Calculated properties

formula; symmetry; case; method; remark; result
4H-SiC; P63mc; B on Si's site next to Be on Si's site, 4H polytype, charge 0, spin 1/2, on the hexagonal site of Si and the hexagonal site of Si, about C1 symmetry; PBEsol on HSE06 geometries; the cell is far too small for this state; "sum of B atomic spin populations 0.00 electrons; sum of Be atomic spin populations 0.01 electrons; sum of C atomic spin populations 0.90 electrons; sum of Si atomic spin populations 0.08 electrons"
reaction Ni(acac)2* → Ni(CH3C(O)CHC(CH2)O)(acac)* + H* on Ni/Si-terminated NiSi(111) precovered with 2.6 N(CH3)2 per nm²; -; 1.54 nm² cell, acac: acetylacetonate; harmonic transition-state theory on RPBE//rev-vdW-DF2; "a lower path, on which other bonds change too, may exist; only an estimate, as no saddle converged; may be too fast, as any rise to the separated fragments isn't counted"; log10 of the probability of reaction per impinging gas molecule at 300 °C, provided the layer does not block it -41.2
otherwise H-saturated Si(110) surface; -; "band of the bend of SiH bonded to Ge and two Si (mixed with the bend of SiH bonded to three Si; 2 modes per cell) beside the reacting site before the step SiH2Cl2(g) → SiH2Cl* + Cl* (at two bonded surface atoms (bare Si and bare Ge)), 1.3 nm² cell"; rev-vdW-DF2; not checked against measurements; IR intensity per cell with the field normal to the surface 1.9 km/mol
(101) face of α-cristobalite (SiO2) bearing 4.9 single silanols (≡Si–OH) per square nanometre; -; "reaction La-O-H* + SiH(NMe2)3 → La-O-SiH(NMe2)2* + HNMe2 (next cycle's ligand exchange; following O-H* + LaCp3 → O-La(C5H5)2* + CpH and then O-La(C5H5)2* + H2O → O-La(C5H5)(OH)* + CpH and then O-La(C5H5)(OH)* + H2O → O-La(OH)2* + CpH; the grafted La is bonded to two O and two OH of the surface), 1.63 nm² cell"; rev-vdW-DF2//r2SCAN+rVV10; "r2SCAN+rVV10 missed its lab check on barriers; a higher saddle may lie on the way; the by-product is still bonded; the reference surface relaxed to a lower form; the starting fragment isn't quite the equation's"; "transition-state energy relative to the adsorbed products 0.63 eV; overall energy barrier including desorption (largest rise from any state to a subsequent one) 0.59 eV"
O vacancy near the interface of the (001) face of monoclinic HfO2 on amorphous SiO2; -; 6.0 Å into the amorphous SiO2 from interface 1, total charge 0, reaction: Si-Si + HF → Si-F + H-Si; HISS + transition-state theory with a kT/h prefactor; "one path at one site in one model; not checked against measurements"; "log10(kf/s⁻¹) with zero-point energy correction at 125 °C -10.7; log10(kf/s⁻¹) with zero-point energy correction at 400 °C -0.8; log10 k_−1 (k_−1 in s⁻¹, reverse step, ZPE-corrected) at 125 °C -25.1; log10 k_−1 (k_−1 in s⁻¹, reverse step, ZPE-corrected) at 400 °C -9.4"
RhAl; Pm-3m; Mg migration by the vacancy mechanism, on Al's site, paired with a vacancy of Al; RPBE on r2SCAN geometries; the same calculation in r2SCAN missed its lab check; diffusion activation energy at constant vacancy concentration 2.03 eV
HfO2; Pca21; Sr on Hf's site next to Ta on Hf's site, charge 0, spin 1/2, about C1 symmetry, nucleus: Hf with 7 O at 2.03 to 2.27 Å, 4.0 Å from the atom with the most spin; PBEsol on HSE06 geometries; "this charge is never the stable one; the electron may be partly the host's own; the isotropic part lacks core polarization"; "¹⁷⁷Hf Fermi contact hyperfine interaction 10.5 MHz; ¹⁷⁷Hf anisotropic hyperfine parameter b (A∥ = a + 2b) 5.29 MHz"
GaInO4Zn; No. 10; defect pair of a missing Ga atom and a substitutional Hf impurity at the In site, with its cations ordered, on the In site with 6 O neighbours at a mean 2.19 Å, net spin 3 μB at charge +3 and 2 μB at charge +2; HISS; "the same atoms are lower as another defect; the spin is unsure; an unsure charge correction; such values missed their lab check"; "ΔE_rel at q = +3, initial geometry q = +2 1.20 eV; Huang–Rhys factor for lattice relaxation after the charge-state change +2 → +3, evaluated in charge state +3 43; 1D effective phonon energy ħΩ, charge +3, +3/+2 CCD 24 meV; ΔE_rel at q = +2, initial geometry q = +3 1.46 eV; Huang–Rhys factor for lattice relaxation after the charge-state change +3 → +2, evaluated in charge state +2 43; 1D effective phonon energy ħΩ, charge +2, +3/+2 CCD 31 meV"
intermediate of the gas-phase protolysis Ti(N(CH3)2)3Cp + HCOOH → Ti(N(CH3)2)2(HCOO)Cp + HN(CH3)2; -; singlet, whose only reacting bonds are the old Ti-N and the new H-N; PW6B95-D3(BJ)//ωB97X-D3(BJ); not checked against measurements; enthalpy at 298 K with respect to the infinitely separated reactants -56.0 kJ mol⁻¹
CH2CHNH2_ads → CHCHNH2_ads + H_ads on aluminum-terminated Ni2Al3(10-11); -; -; r2SCAN+rVV10//rev-vdW-DF2; "the same calculation in rev-vdW-DF2 missed its lab check; a much lower path may exist"; "activation barrier relative to the adsorbed reactant 1.69 eV; TS energy vs. gas-phase reactant -0.79 eV"
In2O3 in the amorphous phase; -; "O atom (bonded to 4 In; 2.71 Å from the defect) at an O vacancy holding one H (charge +1; as H on metal; the missing O was bonded to 4 In; nearest metals In at 2.0 Å, In at 2.3 Å, In at 2.4 Å, In at 2.8 Å and In at 4.0 Å)"; r2SCAN; "such values missed their lab check; a learned potential made the glass"; "¹⁷O quadrupolar coupling constant C_Q 2.07 MHz; electric field gradient asymmetry parameter 0.69"
amorphous In-Ga-Zn oxide (In:Ga:Zn = 1:2:1); -; H on metal at an O vacancy holding one H (charge +1); LAK on r2SCAN geometries; "such values missed their lab check, which had only other elements; a learned potential made the glass; some sites include a lasting rearrangement of the glass"; "average of abs(C_Q) for hydrogen-2 over the 7 sites where it is bound to 1 In and 1 Ga 0.076 MHz; average of abs(C_Q) for hydrogen-2 over the 3 sites where it is bound to 1 In and 1 Zn 0.055 MHz"
wurtzite AlN; P63mc; Sc on Al's site next to interstitial N, charge 0, spin 1/2, about Cs symmetry, nucleus: N with 1 N at 1.34 Å, 2 Al at 1.81 to 2.03 Å and 1 Sc at 2.08 Å, part of the defect and with the most spin, mean of 2 alike; HSE06; -; "¹⁴N Fermi contact hyperfine constant 16.9 MHz; ¹⁴N anisotropic hyperfine constant b (A∥ = a + 2b) 22.0 MHz; ¹⁴N quadrupole coupling constant e²qQ/h -4.15 MHz; asymmetry parameter η 0.30; net spin within the atom's Voronoi cell 0.406 electrons; atomic s spin population ρs (PAW sphere) 0.011 electrons"
bare RuAl(110) surface; -; ordered monolayer of the carboxylic acid C12H25NO2 (R-COOH → RCOO* + ½ H2, R = 11-aminoundecyl), 3.19 molecules per nm², 2 per cell; r2SCAN+rVV10 on rev-vdW-DF2 geometries; "this kind of calculation missed its lab check; r2SCAN+rVV10's magnetism here may be an artefact; such changes were mostly too negative"; work function change upon coating -1.88 eV
fluorinated α-Al2O3(0001), with 15.3 F per nm²; -; reaction Al(CF3COO)3* → Al vacancy + Al(CF3COO)3(g) at a top Al atom (originally bonded to 3 O and 3 F), 1.37 nm² cell; RPBE//r2SCAN+rVV10; not checked against measurements; etch product desorption energy -0.35 eV
CH2C(CH2)NH_ads → CH2C(CH2)N_ads + H_ads on aluminum-terminated NiAl(100); -; -; rev-vdW-DF2; this method missed its lab check; activation barrier relative to the adsorbed reactant 1.24 eV
parallel-aligned 2L GaS under interlayer sliding from AbbA-BccB to AbbA-CaaC stacking; -; under a vertical pressure of 1 GPa, sites lettered from the bottom, anions in capitals; optB86b-vdW; not checked against measurements; "cell parameter a (kept at the isolated-layer value) 3.592 Å; change in the potential step ΔV = V(vacuum above) − V(vacuum below) 45.0 mV; switchable out-of-plane polarization P_2D (half the absolute change in dipole per area) 0.199 pC/m; critical shear stress for interlayer sliding 461 MPa; C11 (2D, monolayer) 86.4 N/m; C12 (2D, monolayer) 20.1 N/m"
β-N4Si3; -; substitutional Zn impurity at the Si site, neutral, 2 unpaired electrons; HSE06; "its small supercell probably lowers the symmetry; the force constants are rough"; "Zn self-force constant along the softest principal axis 9.6 eV/Å²; on-site force constant of Zn along the intermediate principal axis 14.9 eV/Å²; maximum principal value of the onsite force-constant tensor Φii of the zinc atom 21.9 eV/Å²"
monoclinic P21/c Hf0.5Zr0.5O2 co-doped with Y (6.25%) and P (6.25%) on the cation sublattice; -; stress-free, one quasi-random Hf14Zr14Y2P2O64 cell; HSE06 on r2SCAN+rVV10 geometries; not checked against measurements; calculated energy gap (counting any defect levels) 5.32 eV
OH⁻ attack on a NbO(OH)2-ONbO(OH)2 cluster representing Nb2O5 with Nb–O bond rupture in aqueous medium; -; 3 further explicit waters, etchant at 1 mol/L, hydrolysis; LC-ωPBE-D3(BJ)/SMD//B3LYP-D4; "this method missed its lab check; includes the metal's uptake of water; the metal may hold too few waters; forms with a further bridge, which can be much lower, were left out"; Gibbs energy ΔG of the post-reactive complex relative to the reactants at infinite separation (25 °C) -48.6 kJ mol⁻¹
elementary step CH3CH2I* → CH2CH2I* + H* over Ru(0001) in the presence of 1.3 adsorbed PhEt molecules per nm²; -; 1.59 nm² cell, PhEt: ethylbenzene; harmonic transition-state theory on RPBE//rev-vdW-DF2; "may be too fast, as any rise to the separated fragments isn't counted; a reactant or product has no intact minimum; further bonds break past the saddle"; "log10(kf/s⁻¹) at 200 °C 12.1; log10(kf/s⁻¹) at 300 °C 12.3; log10(kf/s⁻¹) at 400 °C 12.4"
wurtzite GaN with 16.7% Ca and 16.7% Ti on the cation sublattice; -; (0001) film at 0% biaxial strain, one quasi-random Ga32Ca8Ti8N48 cell, uniform polarization reversal through the layered hexagonal structure; r2SCAN+rVV10; -; "V‡ per cation site 23.07 Å^3; transition-state c/a ratio 1.483; calculated energy gap (at the transition state) 1.46 eV"
near-interface Ga dangling bond backed by three N, SiO2 on the polar faces of Al0.25Ga0.75N; -; 0.6 Å into the Al0.25Ga0.75N from interface 1, the metal face, (0001), of Al0.25Ga0.75N against SiO2, total charge 0, reaction: among the atoms of Ga• + H2O, a step that breaks Ga-O and O-H and forms Al-O, Ga-H, Ga-O and Ga-O; RPBE + transition-state theory with a kT/h prefactor; "one path at one site in one model; a more direct path may be much lower; may include a change elsewhere in the stack; the reactants have a lower arrangement; not checked against measurements"; "log10(kf/s⁻¹) with zero-point energy correction at 125 °C -2.9; log10(kf/s⁻¹) with zero-point energy correction at 400 °C 3.8"
cleavage of the Si–Cl bond in the Si(SiH3)3–Cl cluster model of halogen-etched silicon by OH⁻ in aqueous solution; -; 3 further explicit waters, etchant at 1 mol/L, direct path with no adduct; LC-ωPBE-D3(BJ)/SMD//B3LYP-D4; this method missed its lab check; "Gibbs free energy barrier at 25 °C (largest rise from the reactants or any preceding minimum) 39.1 kJ mol⁻¹; log10 of the Eyring rate constant per bond (s⁻¹) at 25 °C and 1 M etchant 5.9"